Interstitial He (He_i) diffusion in TiSi2 (titanium disilicide) [Fddd] (minimum-D direction [010], a = shortest axis, c = longest axis) was studied in PBEsol + harmonic transition-state theory on rescaled r²SCAN geometries and vibrations (remark: not checked against measurements; most of the impurity would be trapped at vacancies, so a measured diffusivity would be lower), where its log10 diffusivity (m²/s, T = 100 °C) equals -10.2, its log10 diffusivity (m²/s, T = 400 °C) equals -8.8, its log10 diffusivity (m²/s, T = 800 °C) equals -8.1, its effective activation energy of diffusivity, −kB d(ln D)/d(1/T), at 400 °C equals 0.24 eV and its common logarithm of the diffusion frequency factor D₀ in m²/s at 400 °C equals -7.0.
Interstitial P (P_i) diffusion in RuAl (ruthenium monoaluminide) [Pm-3m] was studied in RPBE + harmonic transition-state theory on rescaled r²SCAN geometries and vibrations (remark: not checked against measurements; most of the impurity would be trapped at vacancies, so a measured diffusivity would be lower), where its log10 diffusivity (m²/s, T = 100 °C) equals -10.9, its log10 diffusivity (m²/s, T = 400 °C) equals -8.9, its log10 diffusivity (m²/s, T = 800 °C) equals -7.9, its effective activation energy of diffusivity, −kB d(ln D)/d(1/T), at 400 °C equals 0.34 eV and its common logarithm of the diffusion frequency factor D₀ in m²/s at 400 °C equals -6.4.
Interstitial F (F_i) diffusion in Pd2Si (dipalladium silicide) [P-62m] (parallel to [001], where diffusion is fastest) was studied in RPBE + harmonic transition-state theory on rescaled r²SCAN geometries and vibrations (remark: not checked against measurements), where its log10 diffusivity (m²/s, T = 100 °C) equals -24.3, its log10 diffusivity (m²/s, T = 400 °C) equals -16.3, its log10 diffusivity (m²/s, T = 800 °C) equals -12.6, its effective activation energy of diffusivity, −kB d(ln D)/d(1/T), at 400 °C equals 1.33 eV and its common logarithm of the diffusion frequency factor D₀ in m²/s at 400 °C equals -6.3.
He migration by the interstitial mechanism in TiN [Fm-3m] was studied in r²SCAN + harmonic transition-state theory (remark: not checked against measurements; most of the impurity would be trapped at vacancies, so a measured diffusivity would be lower), where its log10 diffusivity (m²/s, T = 100 °C) equals -17.0, its log10 diffusivity (m²/s, T = 400 °C) equals -12.2, its log10 diffusivity (m²/s, T = 800 °C) equals -9.9, its effective activation energy of diffusivity, −kB d(ln D)/d(1/T), at 400 °C equals 0.81 eV and its common logarithm of the diffusion frequency factor D₀ in m²/s at 400 °C equals -6.1.